First-principles data

Compound  Symmetry  Case  Functional  Remark  Result
an isolated pair of neutral F and Si atoms  -  lowest electronic state found, head-on collision, by centre-of-mass energy  scalar-relativistic ωB97M-V  not checked against measurements  distance of closest approach (at 1 eV) 1.181 Å; distance of closest approach (at 3 eV) 1.147 Å; distance of closest approach (at 10 eV) 1.063 Å; distance of closest approach (at 30 eV) 0.935 Å; distance of closest approach (at 100 eV) 0.749 Å; distance of closest approach (at 300 eV) 0.522 Å
Si(100)-(2×1):Cl with one Cl on each dimer atom  -  etch step (*Ge)SiCl3 + Cl(g) → *Ge• + SiCl4(g) (Cl• breaking the last Si-Ge back bond, from the Si side; once the site has reacted with 2 Cl2; Ge in place of three of the site's Si neighbours), 1.18 nm² cell  transition-state theory on rev-vdW-DF2//r2SCAN+rVV10  r2SCAN+rVV10 missed its lab check on barriers; a lower path may exist; includes the strain of a crowded layer; semilocal DFT tends to lower or remove radicals' barriers  log10 of the rate constant of crossing the barrier in s⁻¹ (from the adsorbed state, 25 °C) 6.5; log10 of the rate constant of crossing the barrier in s⁻¹ (from the adsorbed state, 250 °C) 9.2; log10 of the rate constant of crossing the barrier in s⁻¹ (from the adsorbed state, 600 °C) 10.6
free pair of neutral lithium and beryllium atoms  -  lowest electronic state found, the interaction energy over the bare nuclei's repulsion  scalar-relativistic r2SCAN  not checked against measurements  screening function (0.6 Å apart) 0.116; screening function (0.7 Å apart) 0.0872; screening function (0.8 Å apart) 0.0689; screening function (0.9 Å apart) 0.0570; screening function (1 Å apart) 0.0489; screening function (1.1 Å apart) 0.0426
W on Ga's site with added F near the interface of amorphous SiO2 on amorphous InGaZnO4 (model 2)  -  4.0 Å into the amorphous InGaZnO4 from interface 1  r2SCAN meta-GGA  one site in one model; shallow levels aren't counted; includes a wider rearrangement of the stack  stable charge across the gap of amorphous InGaZnO4 2 e
amorphous HfAl2O5  -  reaction Al-O + NH3 → Al-NH2 + H-O of one molecule with one Al-O bond, at one 1.85 Å bond picked as typical, with the attacked Al bonded to 5 O, and the leaving O to 3 Al at angles of 100° and 131° to the bond  r2SCAN+rVV10  this method missed its lab check on reaction energies; a learned potential made the glass; other bonds change too; the search is unsure in glasses with a metal  reaction energy (from the free gas and the empty glass, negative if favourable) 1.68 eV
antimony-doped zinc blende GaN, 8.33 at.% on the cation sublattice  -  stress-free, one quasi-random Ga44Sb4N48 cell  DFT-LDA  not checked against measurements  lattice constant a 4.512 Å
the gas-phase reaction Si(OCH3)3(CH2CH2CH3) + C6H5OH → Si(OCH3)2(OC6H5)(CH2CH2CH3) + CH3OH  -  second reactant: a molecular model of a phenolic hydroxyl; surface modeled: an oxidised carbon mask, or a resist  r2SCAN-D4//ωB97X-D3(BJ)  not checked against measurements  activation enthalpy at 298 K (from separated reactants, singlet path) 79.5 kJ/mol
SiMe3(OEt) adsorbed on Mo(110), with half a layer of O in threefold hollows (2×1)  -  coverage 0.89 per nm², intact  r2SCAN+rVV10  at best metastable, as a reacted form is lower in r2SCAN+rVV10  shortest bond from adsorbate H to surface Mo 2.25 Å; largest change in Si-O bond length on adsorption 0.047 Å; largest change in C-O bond length on adsorption 0.016 Å; largest change in Si-C bond length on adsorption -0.012 Å
clean (001) face of TiSi2 in the C54 structure  -  surface Ti atom (bonded to 8 Si, and to N of the adsorbate; level with the adsorbate-free surface's top heavy atom) beside intact adsorbed pyrrole, coverage 0.64 per nm²  r2SCAN+rVV10  the thin slab distorts; the surface is metastable, as it has a lower form  shortest bond length Ti-Si 2.58 Å; longest bond length Ti-Si 3.06 Å; bond length Ti-N (to the adsorbate) 2.24 Å
polar orthorhombic (Pca21) HfO2 with Y on 6.25% of the cation sites and compensating vacancies on 1.56% of the O sites  -  (111) film at 0% biaxial strain, one quasi-random Hf30Y2O63 cell, single domain, axis 1 the long one and 3 along the polarization as counted from fluorite  r2SCAN meta-GGA  not checked against measurements  piezoelectric constant e33 -1.15 C/m²; piezoelectric constant e31 -1.58 C/m²; piezoelectric constant e32 -1.36 C/m²; piezoelectric constant e15 -0.25 C/m²; piezoelectric constant e24 0.60 C/m²
gas-phase dissociative electron attachment e⁻ + SiMe3(CF3) → SiMe2(CF3)⁻ + CH3  -  -  B2GP-PLYP-D3(BJ)//ωB97X-D3(BJ)  not checked against measurements  thermochemical threshold energy at 0 K 2.28 eV
gas-phase ion-pair formation e⁻ + Si(OMe)3(OtBu) → Si(OMe)3⁺ + OtBu⁻ + e⁻  -  -  B2GP-PLYP-D3(BJ)//ωB97X-D3(BJ)  not checked against measurements  thermochemical threshold energy at 0 K 9.59 eV
tetragonal lanthanum disilicide  I4_1/amd  V_Si  r2SCAN meta-GGA  this method missed its lab check on diffusion in compounds  migration barrier (in the basal plane) 0.60 eV; activation energy of diffusion, formation plus migration (in the basal plane, stoichiometric crystal at 300 °C) 1.35 eV; migration barrier (along c) 0.66 eV; activation energy of diffusion, formation plus migration (along c, stoichiometric crystal at 300 °C) 1.41 eV
vapor-phase ligand metathesis of NbF5 with Al(CH3)3 giving Nb(CH3)F4 and Al(CH3)2F  -  -  PBE0-D3(BJ)//ωB97X-D3(BJ)  not checked against measurements  reaction enthalpy at 298 K -40.7 kJ/mol
H-covered Ge(001)-2×1  -  reaction SiH4(g) + H* → SiH3* + H2(g) (exchange with a surface group; the molecule's Si atom gives one of its own H atoms to the leaving group, and takes the surface's) at a surface Ge atom, 2.56 nm² cell  ωB97M-V//r2SCAN+rVV10  not checked against measurements  adsorption energy before reaction (negative if bound) -0.28 eV; reaction energy (from the separated reactants to the separated products) -0.24 eV; reaction energy (from the separated reactants to the adsorbed products, before desorption) -0.28 eV; desorption energy of the gaseous product 0.05 eV
V_O near the a-ZrO2/a-Al2O3 interface  -  2.0 Å into the amorphous Al2O3 from interface 2, at a site bonded to 3 Al + 1 Zr  HSE06 hybrid DFT  one site in one model; a metastable level; includes a wider rearrangement of the stack; not converged with the cell's size; this method missed its lab check; includes rebonding  vertical level above valence band of amorphous ZrO2 (charge 0 to +1) 1.36 eV; relaxation energy after the vertical transition (charge 0 to +1) 2.03 eV; mass-weighted displacement ΔQ between the charge states (+1/0) 16.4 amu^½ Å
SnF2Br + Br⁺ + 2e⁻ channel in the electron ionization of gas-phase SnF2Br2  -  -  PBE0-D3(BJ)//ωB97X-D3(BJ)  not checked against measurements  thermochemical threshold energy at 0 K 14.73 eV
CNH* dissociation into NH* and C* on the Al-terminated Al3Ta(110) surface  -  -  rev-vdW-DF2  not checked against measurements  reaction energy (each species adsorbed separately) -0.64 eV
amorphous multicomponent oxide with In, Ga and Zn cations in a mole ratio of 1:3:2  -  Ga atom (bonded to 5 O; 3.78 Å from the defect) at interstitial H (charge -1; as H on metal; nearest metals Ga at 1.6 Å, Ga at 2.4 Å, Zn at 2.4 Å, Ga at 2.8 Å and Zn at 2.9 Å)  r2SCAN meta-GGA  not checked against measurements; a learned potential made the glass; usually not the lowest form at this charge; includes a lasting rearrangement of the glass; without the cell's charged background, about 0.2 eV higher per unit of positive charge; with the core hole its sign may differ  initial-state Ga 1s binding-energy shift (relative to its element's mean in the defect-free film) 0.17 eV; initial-state Ga 1s binding-energy shift (relative to the same atom without the defect) 0.14 eV
RuOF4* + AlH2* → RuOF3* + AlH2F* on Ru(0001)  -  -  rev-vdW-DF2  further bonds break past the saddle  Ru-F distance in the transition state (breaking bond) 2.03 Å; F-Al distance in the transition state (forming bond) 2.52 Å; magnitude of the transition state's imaginary frequency (rigid slab) 119 cm-1; net Bader charge on the adsorbate in the transition state -1.00 e
the reactant complex of the gas-phase oxidative addition Ru(C6H6) + H2O → RuH(C6H6)(OH)  -  triplet  r2SCAN-D4//ωB97X-D3(BJ) (ωB97X-V for some structures)  not checked against measurements  enthalpy at 298 K relative to the separated reactants -61.4 kJ/mol
a-InGaZnO4 cooled at a rate of 270 × 10¹² K/s  -  O atom (bonded to 2 In and 1 Ga at 1.89 to 2.19 Å), defect-free, quenched sample 4  r2SCAN meta-GGA  such values missed their lab check; a learned potential made the glass  quadrupole coupling C_Q of ¹⁷O 4.86 MHz; field-gradient asymmetry η 0.72
amorphous multicomponent oxide with In, Ga and Zn cations in a mole ratio of 1:1:2  -  O atom (bonded to 2 Ga and 1 Zn; 3.88 Å from the defect) at an O vacancy holding two H (charge 0; as two H on metals; the missing O was bonded to 2 In and 2 Zn; nearest metals Zn at 1.8 Å, In at 2.2 Å, In at 2.4 Å, Zn at 3.0 Å and Ga at 3.4 Å)  HSE06 on r2SCAN geometries  such values missed their lab check; a learned potential made the glass  quadrupole coupling C_Q of ¹⁷O 4.94 MHz
entrance-channel complex of the gas-phase AlF3 + CH3OH → Al(CH3O)F2 + HF protolysis  -  singlet  ωB97X-D3(BJ)  -  Al-F distance (bond that the reaction breaks) 1.66 Å; Al-F Mayer bond order (bond that the reaction breaks) 1.07; H-O distance (bond that the reaction breaks) 0.97 Å; H-O Mayer bond order (bond that the reaction breaks) 0.93; Al-O distance (bond that the reaction forms) 1.91 Å; Al-O Mayer bond order (bond that the reaction forms) 0.55
elementary step Nb(CH3NCH2)* → Nb* + CH3NCH2* on the Si-terminated NbSi2(10-12) slab  -  -  harmonic transition-state theory on optB88-vdW//rev-vdW-DF2  the same calculation in rev-vdW-DF2 missed its lab check on barriers; the surface itself rearranges  log10 of the forward rate constant in s⁻¹ (200 °C) -0.4; log10 of the forward rate constant in s⁻¹ (300 °C) 1.7; log10 of the forward rate constant in s⁻¹ (400 °C) 3.2; log10 of the backward rate constant in s⁻¹ (300 °C, per site at unit coverages) 5.6
hexagonal tungsten monocarbide  P-6m2  freestanding NW (wire axis ∥ [0001], D = 1.06 nm), 24 atoms per repeat, as W12C12, 300 K, current along the wire  PBEsol + non-self-consistent spin-orbit coupling on rescaled r2SCAN geometries  not checked against measurements; functionals differ widely on its moments  ballistic conductance (Fermi level shifted by -0.2 eV) 9.13 G₀; ballistic conductance (Fermi level shifted by -0.1 eV) 8.72 G₀; ballistic conductance (Fermi level shifted by +0.1 eV) 9.98 G₀; ballistic conductance (Fermi level shifted by +0.2 eV) 9.50 G₀
single P atom adsorbed on a suspended 2H-MoS2 monolayer  -  -  HSE06 hybrid DFT  the same atoms are lower as another defect; such values missed their lab check  transition level above valence band (+1/0) 0.64 eV; transition level below conduction band (+1/0) 1.58 eV; transition level relative to the vacuum level (+1/0) -5.73 eV; transition level above valence band (0/-1) 2.01 eV; transition level below conduction band (0/-1) 0.22 eV; transition level relative to the vacuum level (0/-1) -4.37 eV
SiCl2 adsorbate on the Co/Si-terminated CoSi(100) facet  -  -  optB88-vdW//rev-vdW-DF2  the same calculation in rev-vdW-DF2 missed its lab check  adsorption energy (negative if bound) -2.29 eV; formation energy (against HCl(g), SiH4(g) and H2(g)) -2.54 eV
gaseous CoCp2  -  10 Pa in 100 Pa of N2  unimolecular rate theory on r2SCAN-D4//PBE0-D3(BJ)  the same calculation in ωB97M-V missed its lab check on main-group rates; a ground state's spin is unsure  log10 of an upper bound on the total one-step unimolecular decomposition rate in s⁻¹ (100 °C) -34.2; log10 of an upper bound on the total one-step unimolecular decomposition rate in s⁻¹ (200 °C) -22.7; log10 of an upper bound on the total one-step unimolecular decomposition rate in s⁻¹ (300 °C) -15.3; log10 of an upper bound on the total one-step unimolecular decomposition rate in s⁻¹ (400 °C) -10.0; temperature at which an upper bound on the total one-step unimolecular decomposition rate reaches 0.01 s⁻¹ 645 °C
free pair of neutral rhenium and mercury atoms  -  lowest electronic state found, head-on collision, by centre-of-mass energy  scalar-relativistic LDA  not checked against measurements; lacks spin-orbit coupling, which matters here  distance of closest approach (at 1 eV) 2.236 Å; distance of closest approach (at 3 eV) 2.067 Å; distance of closest approach (at 10 eV) 1.814 Å; distance of closest approach (at 30 eV) 1.556 Å; distance of closest approach (at 100 eV) 1.265 Å
free pair of neutral chlorine and iridium atoms  -  lowest electronic state found, relative to the separate atoms  scalar-relativistic PBE0  not checked against measurements  interaction energy (0.3 Å apart) 7612.1 eV; interaction energy (0.35 Å apart) 5100.7 eV; interaction energy (0.4 Å apart) 3528.7 eV; interaction energy (0.45 Å apart) 2488.1 eV; interaction energy (0.5 Å apart) 1791.5 eV; interaction energy (0.6 Å apart) 991.9 eV
gaseous OsMe⁻  -  anion of: methylosmium  ωB97M-V//ωB97X-D3(BJ)  a ground state's spin is unsure  ground-state spin multiplicity 3